Calculated properties

| compound | space group | system | method | remark | result |
|---|---|---|---|---|---|
| F impurity at the Σ7 (321)[$\bar{1}$11] symmetric tilt grain boundary of face-centered cubic Rh | - | solute coverage of one atom per 0.81 nm² | RPBE | only its sign in r2SCAN was checked against measurements | solute-induced change in the work of separation per solute atom in the Rice-Wang model, lowest-energy site on either fracture surface (negative = embrittling) -2.97 eV |
| a bilayer of MoSSe (S-Mo-Se from the bottom) on MoSe2 sliding from AbA BcB to AbA CaC stacking | - | sites lettered from the bottom, anions in capitals, strained to a common lattice | HSE06-D3(BJ) on r2SCAN+rVV10 geometries | not checked against measurements | change in the electrostatic potential discontinuity, top-side minus bottom-side vacuum 109.2 mV; half the magnitude of the change in 2D out-of-plane polarization on switching 0.484 pC/m |
| one H2 molecule on free-standing pristine hexagonal bilayer SiO2 | - | - | transition-state theory on rev-vdW-DF2 on r2SCAN+rVV10 geometries | not checked against measurements; rough, by a factor of ten or more; no tunnelling | log10 k (through-sheet barrier-crossing rate k in s⁻¹ per opening, from gas at 1 bar, 25 °C) 3.7; log10 k (through-sheet barrier-crossing rate k in s⁻¹ per opening, from gas at 1 bar, 400 °C) 6.4 |
| CF$_2$ on Ru(0001) precovered with 0.25 ML O in hcp sites, (2×2) cell | - | adsorbed without dissociation, 0.99/nm² | rev-vdW-DF2 | not checked against measurements; at best metastable, as a reacted form is lower in r2SCAN+rVV10 | adsorption energy (negative if bound) -2.59 eV |
| adsorbate-free CoO(100) | - | top Co atom (originally bonded to 5 O) carrying 1 acac (the surface has 1 H on its O atoms), lateral cell area of 1.42 nm² | r2SCAN+rVV10 | - | Bader atomic charge of Co 1.35 e; net Bader charge of all ligands -0.75 e; Δz of the Co atom (positive outward) 0.10 Å; shortest surface bond of the Co atom 2.10 Å; number of surface bonds retained by the Co atom 4 |
| CCCC adsorbed on the Mo (110) facet | - | - | rev-vdW-DF2 | this method missed its lab check | ΔE$_{form}$ (ref. CH$_4$(g) and H$_2$(g)) 4.15 eV |
| unmodified copper (100) | - | ordered monolayer of the thiol C11H24OS (R-SH → RS* + ½ H2, R = 11-hydroxyundecyl), molecular coverage 5.26 nm⁻², 2 per periodic cell | r2SCAN+rVV10 on rev-vdW-DF2 geometries | this kind of calculation missed its lab check; without the metal adatoms that real thiolates bind; such changes were mostly too negative | work-function modification Δϕ due to the coating -1.31 eV |
| Hf$_2$Ni$_2$Sn intermetallic | P4/mbm, No. 127 | r2SCAN-relaxed structure | r2SCAN with spin–orbit coupling + Boltzmann transport with a constant relaxation time | the same calculation in r2SCAN missed its lab check on Hall coefficients for a constant mean free path; so anisotropic that a polycrystal's value can lie far from the mean | initial slope dρ_H/dB of the ordinary Hall resistivity for B ∥ a at 295 K (negative if electron-like) 1.06 ×10⁻¹⁰ m³/C; ordinary Hall coefficient R$_0$ in the low-field limit (T = 295 K, H ∥ c, negative for electrons) 3.47 ×10⁻¹⁰ m³/C; orientationally averaged weak-field ordinary Hall coefficient at 295 K 1.86 ×10⁻¹⁰ m³/C |